DFT results

monoclinic Pt5Zn (C2/m, monoclinic) was studied in r2SCAN (remark: without LO-TO splitting), where its top zone-centre optical mode equals 195 cm-1.
Within r2SCAN, tetragonal Ga2PoS4 (I4/m, tetragonal) is found to have a length of lattice vector a of 7.523 Å, a lattice parameter c of 6.154 Å, a density of 4.545 g/cm³, an avg. NN distance rNN of 2.366 Å, a distance from sulfur to the closest atom in its first coordination shell of 2.298 Å and a first-shell S bond distance (max.) of 2.298 Å.
Within PET-OMAD-S (machine-learned potential), Ta2V2CN (Pm) is found to have a VRH shear modulus G of 95.63 GPa, a VRH Young's modulus of 252.9 GPa, a Voigt-Reuss-Hill Poisson ratio ν_VRH of 0.322, a longitudinal sound velocity vl (polycrystalline) of 5.668 km s⁻¹, a polycrystalline shear wave velocity of 2.902 km s⁻¹ and an elastic Debye temperature θD of 423.5 K.
Within rVV10, trigonal S6SnTaTi (P3m1, trigonal) is found to have a length of lattice vector a of 3.533 Å, a lattice parameter c of 17.53 Å, a density of 4.731 g/cm³ and an avg. NN distance rNN of 2.518 Å.